DFT results

Task: estimate the r²SCAN result for Zr2Bi [I4/mmm, no. 139].
Answer: interband ε2 (0.5 eV) 38, interband ε2 (0.75 eV) 35, interband ε2 (1 eV) 31, interband ε2 (1.25 eV) 27, interband ε2 (1.5 eV) 25 and interband ε2 (2 eV) 14

Q: What does r²SCAN give for MoMnFe2 [F-43m, no. 216]?
A: The interband ε2 (0.5 eV) is 61, the interband ε2 (0.75 eV) is 55, the interband ε2 (1 eV) is 39, the interband ε2 (1.25 eV) is 35, the interband ε2 (1.5 eV) is 38 and the interband ε2 (2 eV) is 32.

Q: What does r²SCAN give for SrMg6Ga4 [P-6m2, no. 187]?
A: The interband ε2 (0.5 eV) is 89, the interband ε2 (0.75 eV) is 66, the interband ε2 (1 eV) is 49, the interband ε2 (1.25 eV) is 33, the interband ε2 (1.5 eV) is 26 and the interband ε2 (2 eV) is 35.

Task: estimate the r²SCAN result for Mg2Au2Al [P4/mbm, no. 127].
Answer: interband ε2 (0.5 eV) 126, interband ε2 (0.75 eV) 62, interband ε2 (1 eV) 43, interband ε2 (1.25 eV) 26, interband ε2 (1.5 eV) 16 and interband ε2 (2 eV) 10

Task: estimate the r²SCAN result for ZrAu4Ga2 [R-3m, no. 166].
Answer: interband ε2 (0.5 eV) 104, interband ε2 (0.75 eV) 59, interband ε2 (1 eV) 39, interband ε2 (1.25 eV) 25, interband ε2 (1.5 eV) 16 and interband ε2 (2 eV) 14

Q: What does r²SCAN give for FePd4Cu4 [I4/mmm]?
A: The interband ε2 (3 eV) is 10 and the interband ε2 (5 eV) is 4.9.

Q: What does r²SCAN give for CaPt2In5 [Immm, no. 71]?
A: The interband ε2 (0.5 eV) is 35, the interband ε2 (0.75 eV) is 37, the interband ε2 (1 eV) is 40, the interband ε2 (1.25 eV) is 35, the interband ε2 (1.5 eV) is 30 and the interband ε2 (2 eV) is 22.

Task: estimate the r²SCAN result for Zr6NbAu5 [Cmmm, no. 65].
Answer: interband ε2 (0.5 eV) 104, interband ε2 (0.75 eV) 49, interband ε2 (1 eV) 35, interband ε2 (1.25 eV) 33, interband ε2 (1.5 eV) 24 and interband ε2 (2 eV) 16

Q: What does r2SCAN+rVV10 give for AsTe2 [C2/m, no. 12]?
A: The interband ε2 (3 eV) is 20 and the interband ε2 (5 eV) is 3.8.

Q: What does r²SCAN give for Y4RuRh [C2/c, no. 15]?
A: The interband ε2 (3 eV) is 15 and the interband ε2 (5 eV) is 6.1.

Q: What does r2SCAN+rVV10 give for BaIn2Bi [P4/mmm, no. 123]?
A: The interband ε2 (0.5 eV) is 83, the interband ε2 (0.75 eV) is 72, the interband ε2 (1 eV) is 49, the interband ε2 (1.25 eV) is 27, the interband ε2 (1.5 eV) is 23 and the interband ε2 (2 eV) is 16.

Q: What does r²SCAN give for EuFe2P2 [I4/mmm, no. 139]?
A: The interband ε2 (0.5 eV) is 46, the interband ε2 (0.75 eV) is 35, the interband ε2 (1 eV) is 22, the interband ε2 (1.25 eV) is 22, the interband ε2 (1.5 eV) is 23 and the interband ε2 (2 eV) is 20.

Q: What does r²SCAN give for Zr3As2P [Immm]?
A: The interband ε2 (0.5 eV) is 37, the interband ε2 (0.75 eV) is 26, the interband ε2 (1 eV) is 29, the interband ε2 (1.25 eV) is 20, the interband ε2 (1.5 eV) is 12 and the interband ε2 (2 eV) is 11.

Q: What does r²SCAN give for HfTa5 [Cmmm, no. 65]?
A: The interband ε2 (3 eV) is 13 and the interband ε2 (5 eV) is 14.

Q: What does r²SCAN give for Cu2Ge [P4/nmm]?
A: The interband ε2 (0.5 eV) is 73, the interband ε2 (0.75 eV) is 47, the interband ε2 (1 eV) is 28, the interband ε2 (1.25 eV) is 15, the interband ε2 (1.5 eV) is 9.0 and the interband ε2 (2 eV) is 5.8.

Q: What does r²SCAN give for Ti3NbIn2 [Cmmm, no. 65]?
A: The interband ε2 (0.5 eV) is 54, the interband ε2 (0.75 eV) is 45, the interband ε2 (1 eV) is 33, the interband ε2 (1.25 eV) is 36, the interband ε2 (1.5 eV) is 34 and the interband ε2 (2 eV) is 25.